Calculated properties

PH3 adsorbed on GaN(10-10), with one OH on each top Ga and one H on each top N (coverage 1.01 per nm², intact) was studied in rev-vdW-DF2//r2SCAN+rVV10 (remark: not checked against measurements), where its adsorption energy, defined as E(adsorbate/surface) − E(surface) − E(free adsorbate) equals -0.29 eV. Within rev-vdW-DF2, solid Ce(C13H28N3)3 (C13H28N3 has SMILES CC(C)N=C([N-]C(C)C)N(C(C)C)C(C)C) (crystal of discrete molecules packed in P21/c, 4 f.u. in the primitive cell) is found to have an average cerium–nitrogen bond length of 2.530 Å, a closest intermolecular H···H contact of 2.08 Å, a shortest C···H contact between neighbouring molecules of 2.78 Å and a closest intermolecular C···C contact of 3.46 Å. the reaction Ni(iPr-amd)* + H* → Ni* + HiPr-amd* on Al-terminated NiAl(100) (HiPr-amd: N,N'-diisopropylacetamidine, iPr-amd: N,N'-diisopropylacetamidinate) was studied in harmonic transition-state theory on rev-vdW-DF2 (remark: this method missed its lab check on barriers), where its log10 k_fwd (s⁻¹ per site, unit coverages) at 200 °C equals -1.3, its log10 k_fwd (s⁻¹ per site, unit coverages) at 300 °C equals 1.3, its log10 k_fwd (s⁻¹ per site, unit coverages) at 400 °C equals 3.1 and its log10(k_rev/s⁻¹) at 300 °C, per site at unit coverages equals 4.9. Within LAK on r2SCAN geometries, a Zn atom (bonded to 3 O and 1 H; to 4 O without the defect; 1.97 Å from the defect) at an O vacancy holding two H (charge 0; as two H on metals; the missing O was bonded to 2 Ga and 1 Zn; nearest metals Ga at 2.0 Å, Zn at 2.0 Å, Ga at 2.3 Å, Ga at 3.2 Å and Ga at 3.2 Å) in a-GaZnO (Ga:Zn = 2:1) (remark: such values missed their lab check; a learned potential made the glass) is found to have a ⁶⁷Zn NMR quadrupolar coupling parameter C_Q of 36.1 MHz. Ru(0001) substrate under thermal ALD of Ru (Ru(dmpd)2 dose, then HI, then H2) (doses: 10 Pa for 2 s then 100 Pa for 10 s then 100 Pa for 10 s, with 5 s purges, dmpd: 2,4-dimethylpentadienyl) was studied in a mean-field microkinetic model on r2SCAN+rVV10//rev-vdW-DF2 (worse than guessing on published processes) (remark: this model missed its lab check; the model has no sink for the precursor's carbon, so any that stays limits growth; self-limited growth), where its net Ru gain per ALD cycle at a substrate temperature of 300 °C equals 0.95 atoms/nm² and its net Ru gain per ALD cycle at a substrate temperature of 400 °C equals 0.97 atoms/nm². Within r2SCAN on HSE06 geometries, the F_i-Ti_Hf complex in monoclinic hafnia (charge -2, spin 1/2, about C1 symmetry, nucleus: O with 1 Ti at 1.99 Å and 2 Hf at 2.01 to 2.02 Å, 1.99 Å from the atom with the most spin) (remark: in a test radical the isotropic part was over 25% off the all-electron value) is found to have an isotropic ¹⁷O HFCC of 2.41 MHz and a ¹⁷O anisotropic hfi parameter (A∥ − a)/2 of -2.11 MHz. The band of the umbrella of CH3 bonded to Si and W (mixed with the antisymmetric deformation of CH3 bonded to Si and W; 2 modes per cell) at the reacting site after the step SiMe3(NMe2) → SiMe3* + NMe2* on bare W(110) (1.1 nm² cell) was studied in r2SCAN+rVV10 (remark: not checked against measurements; the product may have lower forms), where its IIR per cell (E ⊥ surface) equals 2.1 km/mol. Within DFT (r2SCAN), Co_i in ordered AlSb0.125As0.875 in F-43m (atomically ordered alloy) (remark: this charge state isn't settled) is found to have a minimum Co–As interatomic distance in charge state 0 of 2.36 Å. Within harmonic transition-state theory on RPBE//rev-vdW-DF2, the reaction Al(N(CH3)2)2(Me-amd)* → Al(N(CH3)2)(Me-amd)* + N(CH3)2* on Al/Ru-terminated RuAl(110) (Me-amd: N,N'-dimethylacetamidinate) is found to have a log10(k_rev/s⁻¹) at 300 °C, per site at unit coverages of -1.7 and a log10 of the reaction probability per gas-surface collision at 300 °C of -16.1. An O atom (bonded to 1 In and 2 Ga; to 2 In and 2 Ga without the defect; 3.22 Å from the defect) at interstitial H (charge +1; as a hydroxyl; nearest metals Ga at 2.3 Å, Ga at 2.4 Å, In at 2.8 Å, Ga at 2.9 Å and In at 3.0 Å) in a-In–Ga–Zn–O with cation ratio In:Ga:Zn = 1:2:1 was studied in DFT (r2SCAN) (remark: such values missed their lab check; a learned potential made the glass; includes a lasting rearrangement of the glass), where its electric quadrupole coupling constant C_Q of the O-17 nucleus equals 5.08 MHz and its η (EFG) equals 0.69. A Ga atom (bonded to 5 O; 3.38 Å from the defect) at interstitial H (charge -1; as a hydroxyl; nearest metals In at 2.1 Å, In at 2.4 Å, In at 2.4 Å, In at 2.7 Å and In at 2.8 Å) in a-InGaO (In:Ga = 2:1) was studied in HSE06 on r2SCAN geometries (remark: such values missed their lab check; a learned potential made the glass; the structure isn't a minimum in HSE06; it may ionize in a larger cell; metals trap two of the electrons, and in HSE06 such forms are almost never as stable as charge +1), where its nuclear quadrupole coupling constant C_Q of ⁷¹Ga equals -18.4 MHz. Within r2SCAN+rVV10, the (010) surface of non-polar orthorhombic (Pbcn) ZrO2 (with water at a chemical potential of -1.0 eV from a free molecule's energy at 0 K, lowest termination found) (remark: not checked against measurements; the Pbcn crystal isn't quite a minimum) is found to have a θ_H2O of 7.7 H2O per nm². The reaction WF6 → WF5* + F* (dissociative adsorption) on bare siloxane-terminated α-quartz SiO2(0001) (cell area 1.44 nm²) was studied in transition-state theory on HSE06-D3(BJ)//r2SCAN+rVV10 (remark: r2SCAN+rVV10 missed its lab check on barriers; may be largely strain), where its lg(k/s⁻¹) for passage over the barrier from the adsorbed state at 300 °C equals -12.6 and its lg(k/s⁻¹) for passage over the barrier from the adsorbed state at 400 °C equals -9.0. Within LAK on r2SCAN geometries, an O atom (bonded to 2 Ga and 1 Zn at 1.86 to 1.99 Å) in a-In–Ga–Zn–O with cation ratio In:Ga:Zn = 1:1:2 (quenched structure 8, no defects) (remark: such values missed their lab check; a learned potential made the glass) is found to have an electric quadrupole coupling constant C_Q of the O-17 nucleus of 4.78 MHz. Within LC-ωPBE-D3(BJ)/SMD//B3LYP-D4, Ge-O bond rupture in Ge(OH)3-OH induced by OH⁻ in aqueous solution (extra explicit waters: 3, etchant: 1 M, mechanism: associative) (remark: this method missed its lab check) is found to have a complexation free energy at 25 °C (reactant complex minus separated reactants) of 2.4 kJ/mol, a G(TS1) − G(separated reactants) for Ge–O bond formation with H transfer at 25 °C of 34.0 kJ/mol, a free energy of the adduct intermediate relative to the isolated reactants at 25 °C of -5.1 kJ/mol, a Gibbs free energy of TS2 (Ge–O bond cleavage with 2 H transfers) relative to the separated reactants at 25 °C of 35.2 kJ/mol and a ΔGPC relative to isolated reactants (T = 25 °C) of 3.1 kJ/mol. the acid dissociation [Cr(C2H6O7P2)(H2O)4]⁺ ⇌ [Cr(C2H5O7P2)(H2O)4] + H⁺ in water (ligand, in any protonation state: 1-hydroxyethane-1,1-diphosphonate) was studied in PBE0-D3(BJ)/SMD//B3LYP-D4 with 12 explicit outer waters (remark: the same calculation in ωB97M-V/SMD missed its lab check; the method's mean absolute error on like measurements is 2.2 log units), where its pKa value at 25 °C equals 4.4. A defect pair of vanadium incorporated on the Si sublattice and antisite C on the Si sublattice in 4H-silicon carbide in P6_3mc (4H polytype, charge 0, spin 1/2, on the quasi-cubic site of Si and the quasi-cubic site of Si, about C1 symmetry, nucleus: Si with 4 C at 1.87 to 1.89 Å, 3.06 Å from the atom with the most spin) was studied in DD-PBE0 on HSE06 geometries (remark: the isotropic part lacks core polarization), where its ²⁹Si a_iso equals -38.8 MHz and its anisotropic ²⁹Si hyperfine constant b (A∥ = a + 2b) equals -2.12 MHz. tetragonal P42/nmc Hf0.5Zr0.5O2 with Sr substituting 3.12% of the cation sites and charge-compensating vacancies on 1.56% of the O sites (epitaxially strained to the (111) plane of the polar phase at -2% biaxial strain, in its own lowest-energy orientation, single Zr16Hf15SrO63 SQS) was studied in DFT (r2SCAN) (remark: the same calculation in r2SCAN+rVV10 missed its lab check; the tetragonal cell is distorted, and is tetragonal only on average), where its ΔE relative to the polar Pca2_1 film equals 15.2 meV per formula unit. Within r2SCAN+rVV10, an N atom (in H3N2; bonded to H and N, and to 3 Ti of the surface) of the adsorbed product of the step N2H4 → NHNH2* + H* (N2H4 dissociates at a bond to H) on pristine titanium (0001) substrate (at a coverage of 0.84/nm²) (remark: the product may have lower forms) is found to have a d_N-H of 1.02 Å, a N-N bond distance of 1.46 Å, a distance from N to the nearest surface Ti atom of 2.15 Å, a largest N(adsorbate)–Ti(surface) bond distance of 2.52 Å and a vertical position with respect to the top non-H surface atom prior to adsorption of 1.5 Å. Within r2SCAN+rVV10//rev-vdW-DF2, the reaction Ti(CH3)Cl3* → TiCl3* + CH3* on Si-terminated C54-TiSi2(111) precovered with 8.8 CH3 per nm² (supercell area of 1.36 nm²) (remark: the same calculation in rev-vdW-DF2 missed its lab check on clean surfaces' barriers; the surface itself rearranges; the layer rearranges into a higher form than its reference, and a lower one may exist; may include a further rebuilding of the surface; only an estimate, as no saddle converged; it binds differently on the clean surface) is found to have an ETS(covered) − ETS(clean), both relative to the gas phase of 2.62 eV. Within binary-encounter-Bethe (BEB) theory on G0W0 levels//ωB97X-D3(BJ), gaseous NiCp(allyl) (name: (allyl)(cyclopentadienyl)nickel) (remark: not checked against measurements) is found to have a total cross section for ionization by electron impact at 50 eV of 22.7 Å², a total cross section for ionization by electron impact at 70 eV of 24.3 Å², a total cross section for ionization by electron impact at 100 eV of 24.1 Å², a total cross section for ionization by electron impact at 200 eV of 19.9 Å², a total cross section for ionization by electron impact at 500 eV of 12.3 Å² and a total cross section for ionization by electron impact at 1000 eV of 7.65 Å². Within DFT (r2SCAN), Mn_Al substitutional defect at the coincidence-site interface of RuAl(110) and Ta-terminated WC-structured TaN(0001) (A = 1.51 nm² per solute, coincidence lattice of 6:10 surface meshes, azimuthal rotation 24.7°, TaN strained by 1.6% and -0.5%) (remark: not checked against measurements; an idealized interface, with no sites tried inside the TaN; the host has moments that may be an artifact; the conductor would break within itself first) is found to have an E_seg^FS, substitutional solute from bulk RuAl to the RuAl fracture surface (negative = bound) of -0.09 eV. Within hybrid DFT (HSE06), an extra H atom placed interstitially in amorphous In-Ga-Sn-Zn oxide with In:Ga:Sn:Zn = 2:1:1:2 (mean over the 3 sites having 1 In and 1 Zn as neighbours) (remark: a learned potential made the glass; not checked against measurements; in r2SCAN it would probably ionise first at some sites) is found to have a lowest barrier for a single H hop between metal atoms, charge state -1 of 0.80 eV. SiMe2(NMe2)2 adsorbed on bare Pd(111) (coverage 0.95 per nm², intact) was studied in r2SCAN+rVV10, where its surface preparation energy (distortion to the adsorption geometry) equals 0.09 eV, its ΔE_def of the adsorbate equals 0.64 eV, its interaction energy of the strained adsorbate and surface in the distortion/interaction analysis equals -2.68 eV and its adsorption energy contribution from nonlocal vdW correlation equals -0.97 eV. An O atom (bonded to 1 Ga and 3 Zn at 1.90 to 2.25 Å) in a-In–Ga–Zn–O with cation ratio In:Ga:Zn = 1:1:4 (quenched structure 5, no defects) was studied in r2SCAN with semicore states (remark: such values missed their lab check; a learned potential made the glass; the sign means little, as η is near 1), where its electric quadrupole coupling constant C_Q of the O-17 nucleus equals -2.92 MHz. Pt_i in corundum (aluminum oxide) (spin magnetic moments of 0 and 1 μB in charge states +4 and +3, respectively) was studied in DFT (r2SCAN) (remark: the same atoms are lower as another defect; an unsure charge correction; such energies were too low in their lab check), where its Eem for electron capture at q = +4 (vertical, if radiative) equals 4.04 eV and its vertical optical ionization energy, hole to the valence band, initial charge state +4 equals 3.11 eV. Within r2SCAN+rVV10, the reaction Si-CH3 + HBr → Si-Br + CH4 of one molecule with one Si-CH3 bond in Si22C22O33H66 model of organosilicate glass (SiCOH) with a methyl-to-silicon ratio of 1 (at one 1.84 Å bond picked as typical, with the attacked Si bonded to O at 1.63, O at 1.63, O at 1.63 and C at 1.84 Å, and the leaving C to 3 H and 1 Si at angles of 111°, 111° and 111° to the bond, before the molecule comes) (remark: the glass is a bond-switching model) is found to have a net Bader charge of the silicon atom under attack of 3.16 e and a Bader charge of the leaving carbon of -0.75 e. missing O atom with N added, near the boundary of amorphous Al2O3 on amorphous In3GaZn2O8 (distance from interface 2 into the amorphous Al2O3: 0.4 Å) was studied in HISS (remark: one site in one model; a metastable level in HSE06; the defect moves or rebonds away from this site; includes a wider rearrangement of the stack; the same calculation in HSE06 missed its lab check), where its (+4/+3) charge transition level above the a-In3GaZn2O8 VBM equals 2.22 eV and its (+3/+2) charge transition level above the a-In3GaZn2O8 VBM equals 1.39 eV. CH3CH(CH3)OH* → CH3CH(CH2)OH* + H* on Mo(110) precovered with 10.7 F/nm² (supercell area of 1.12 nm²) was studied in rev-vdW-DF2 (remark: this method missed its lab check on clean surfaces' barriers; the layer has a lower arrangement that the search missed; the layer rearranges into a higher form than its reference, and a lower one may exist), where its activation energy from the adsorbed reactant equals 1.24 eV and its ETS(covered) − ETS(clean), both relative to the gas phase equals 0.09 eV. Within r2SCAN ΔSCF on r2SCAN+rVV10 geometries, a surface In atom (bonded to 6 O; 1.7 Å below the adsorbate-free surface's top heavy atom) beside reacted HCl (split into Cl (on In) and H (on O)) on surface-hydroxylated bixbyite-structured In2O3(111) bearing 3.4 bridge-bonded OH per nm² (at a coverage of 0.56/nm²) (remark: its lab check passed, but had no case like this; its calibration, in a metal, may not carry over; other products may be lower) is found to have a binding energy Eb of the indium 3d5/2 level with respect to the vacuum level of the surface without adsorbates (calibrated to one measured line) of 448.64 eV. A C atom (bonded to 1 C at 1.51 Å and 3 Si at 1.96 to 1.99 Å; 1.6 Å from the defect's centre; 5.5 Å into the 4H-SiC from the interface) at a Si vacancy (charge +2; 6.8 Å into the 4H-SiC from the interface) in a stack of 4H-SiC(11-20)/SiO2 interface structure was studied in r2SCAN ΔSCF on HSE06 geometries (remark: atoms' shifts narrowly missed their lab check; one small model of the interface; atoms move off their sites), where its C 1s core-level shift relative to the mean binding energy inside defect-free 4H-SiC equals 1.79 eV. an O vacancy with added Cl near the SiO2–Si3N4 interface (distance from interface 1 into the amorphous Si3N4: 0.2 Å) was studied in DFT (r2SCAN) (remark: one site in one model; shallow levels aren't counted; the defect moves or rebonds away from this site), where its equilibrium trap charge state with EF at Ev of a-Si3N4 equals 1 e and its most stable charge state when EF lies at the CBM of a-Si3N4 equals -1 e.